{"formula": "the aqueous cleavage of the Hf-O bond of Hf(OH)3-OHf(OH)3 (a cluster model of HfO2) by F⁻", "case": "1 further explicit water, etchant at 1 mol/L, a path on which the metal first binds the new group", "xc": "PBE0-D3(BJ)/SMD//B3LYP-D4", "remark": "this method missed its lab check; the change with temperature is unreliable; the metal has fewer neighbors than in many solids, so may react far more easily than its film; the metal may hold too few waters; with so few waters the separated reactants lie too high, so the etchant seems too reactive; ωB97M-V's barriers on metals are below measured ones; forms with a further bridge, which can be much lower, were left out", "log10 of the pseudo-first-order Eyring rate constant per bond in s⁻¹ at 80 °C and 1 mol/L etchant": 3.7}
{"formula": "CH2CCHCCH2(a) → CH2CCHCCH(a) + H(a) on NiAl(110)-Al/Ni", "xc": "RPBE//rev-vdW-DF2", "barrier height from the adsorbed reactant to the transition state [eV]": 1.19}
{"formula": "c-In2O3", "case": "point defect O_{i}, μ_tot(q = +2) = 0 μB, μ_tot(q = +1) = 1 μB, q = +2 in a metastable atomic configuration", "xc": "HISS", "remark": "a lower electronic state was found; one vibration describes it poorly; such values missed their lab check", "Huang–Rhys factor for lattice relaxation after the charge-state change +1 → +2, evaluated in charge state +2": 41, "effective phonon frequency ħΩ for charge state +2 in the +2/+1 configuration coordinate diagram [meV]": 63, "effective phonon frequency ħΩ for charge state +1 in the +2/+1 configuration coordinate diagram [meV]": 37}
{"formula": "gaseous acnac", "case": "name: the neutral radical of the 4-methylamino-3-penten-2-onato ligand", "xc": "binary-encounter-Bethe (BEB) theory on Hartree-Fock orbitals with an ωB97M-V threshold", "remark": "not checked against measurements", "electron-impact TICS at 70 eV [Å²]": 16.4, "electron-impact TICS at 100 eV [Å²]": 16.3, "electron-impact TICS at 200 eV [Å²]": 13.3, "electron-impact TICS at 500 eV [Å²]": 7.97, "electron-impact TICS at 1000 eV [Å²]": 4.87}
{"formula": "free pair of neutral zinc and gold atoms", "case": "lowest-lying state found, classical elastic scattering, repulsive part of the interaction, vs. relative kinetic energy", "xc": "scalar-relativistic LDA", "remark": "not checked against measurements", "momentum-transfer cross section at 100 eV [Å²]": 4.61, "momentum-transfer cross section at 300 eV [Å²]": 2.98, "momentum-transfer cross section at 1000 eV [Å²]": 1.68, "momentum-transfer cross section at 3000 eV [Å²]": 0.945}
{"formula": "Al2O3 layer on the (0001) surface of Al0.25Ga0.75N", "case": "Al atom (bonded to 5 O at 1.77 to 1.99 Å; 2.1 Å from the defect's centre; 1.9 Å into the amorphous Al2O3 from the interface at the Ga face (0001) of Al0.25Ga0.75N) at an O vacancy (charge +2; 0.8 Å into the amorphous Al2O3 from the interface at the Ga face (0001) of Al0.25Ga0.75N) in a stack", "xc": "HSE06 ΔSCF", "remark": "atoms' shifts narrowly missed their lab check; one small model of the interface; the glass has partly ordered; the frozen core made Al's shifts 12% off in test molecules", "ΔE_B(Al 2p) relative to the same atom in the defect-free system [eV]": 1.22}
{"formula": "pyrrole adsorbed on α-cristobalite SiO2(101) with 4.9 single silanols per nm²", "case": "coverage 0.61 per nm², intact", "xc": "r2SCAN+rVV10", "net charge of the adsorbed species by Bader partitioning [e]": 0.05, "change in vacuum level on adsorption [eV]": -0.06}
{"formula": "N dopant at the O site of amorphous In-Zn-O with cation ratio In:Zn = 5:1", "case": "O position with first-shell In at 2.09, 2.10, 2.16 Å in the undefected host, E_F at the CB minimum, (1/2)N2 and (1/2)O2 as energy references", "xc": "hybrid DFT (HSE06)", "remark": "a learned potential made the glass; not checked against measurements, and a related check on crystals missed; one site in one model; may include the glass's own relaxation", "energy of formation for charge state +1 [eV]": 4.66, "energy of formation for charge state -1 [eV]": 4.33}
{"formula": "rhombohedral YOF", "sg": "R-3m", "case": "Si on O's site", "xc": "hybrid DFT (HSE06)", "remark": "this charge state isn't settled", "shortest Si–O bond length, q = +6 [Å]": 1.62, "displacement of Si from the lattice site in charge state +6 [Å]": 2.42, "shortest Si–O bond length, q = +2 [Å]": 1.78, "displacement of Si from the lattice site in charge state +2 [Å]": 1.74, "shortest Si–Y bond length, q = -1 [Å]": 2.56, "displacement of Si from the lattice site in charge state -1 [Å]": 0.52}
{"formula": "TiSi2", "sg": "Cmcm", "case": "Si-rich by 0.2 at.%", "xc": "r2SCAN + transition-state theory with r2SCAN vibrations", "remark": "this method missed its lab check on diffusion in compounds; leaves out a mechanism that could be faster; a lower path may exist", "E_a of the formula-unit net-transport diffusivity (not tracer) at 300 °C, ∥ c [eV]": 3.77, "lg(D_∥c/(cm²/s)) for net, non-tracer transport of complete formula units, T = 100 °C": -50.9, "lg(D_∥c/(cm²/s)) for net, non-tracer transport of complete formula units, T = 300 °C": -33.2, "lg(D_∥c/(cm²/s)) for net, non-tracer transport of complete formula units, T = 400 °C": -28.2, "frequency factor D_0 for net mass transport of complete formula units along [001], not tracer diffusion [cm²/s]": 1, "c-axis activation volume for net diffusive transport of whole formula units (not tracer diffusion) [atomic volumes]": 1.22}
{"formula": "a free-standing (101) film of 2 cation layers cut from anatase (I41/amd) TiO2", "case": "bare", "xc": "LDA on r2SCAN+rVV10 geometries", "remark": "not checked against measurements", "surface energy per unit area (mean of both faces) [J m-2]": 0.7, "absolute value of the vacuum-level discontinuity across the film [eV]": 0.00}
{"formula": "wurtzite AlN with In on 33.3% of the cation sites", "case": "(0001) film at 0% biaxial strain, one quasi-random Al32In16N48 cell", "xc": "r2SCAN+rVV10", "Bader charge of Al (average) [e]": 2.49, "Bader charge of In (average) [e]": 1.55, "Bader charge of N (average) [e]": -2.18}
{"formula": "wurtzite GaN", "case": "point defect Na_{Ga}, charge +1, spin 3/2, about C3v symmetry, nucleus: Ga with 4 N at 1.94 to 1.95 Å, 3.45 Å from the atom with the most spin, mean of 3 alike", "xc": "PBEsol on HSE06 geometries", "remark": "the isotropic part lacks core polarization", "isotropic hyperfine parameter a(⁶⁹Ga) [MHz]": -5.79, "b(⁶⁹Ga) (axial hf term, A∥ = a + 2b) [MHz]": 0.20}
{"formula": "aqueous conversion of [Ti(NH3)(OH)4] (trigonal bipyramidal, singlet) to [Ti(NH3)(OH)4(H2O)] (octahedral, singlet)", "case": "liquid water as the balancing species", "xc": "ωB97M-V/SMD//B3LYP-D4 with no outer waters", "remark": "not checked against measurements", "standard Gibbs energy change at 25 °C [kJ/mol]": 12.3}
{"formula": "amorphous SiO2 with one OH group to six Si (modelled as Si36O75H6)", "case": "one CH4 molecule, at one cell's lowest site, centred 3 Å from the nearest atom of the undisturbed glass, closest contact H to O 2.53 Å", "xc": "r2SCAN on r2SCAN+rVV10 geometries", "remark": "not checked against measurements; the glass is a bond-switching model", "E_sol (vs. free gas, < 0 if bound) [eV]": -0.01}
{"formula": "gaseous SnI", "case": "name: tin monoiodide", "xc": "binary-encounter-Bethe (BEB) theory on Hartree-Fock orbitals with an ωB97M-V threshold", "remark": "not checked against measurements", "electron-impact TICS at 50 eV [Å²]": 10.6, "electron-impact TICS at 70 eV [Å²]": 10.0, "electron-impact TICS at 100 eV [Å²]": 8.91, "electron-impact TICS at 200 eV [Å²]": 6.22, "electron-impact TICS at 500 eV [Å²]": 3.31, "electron-impact TICS at 1000 eV [Å²]": 1.93}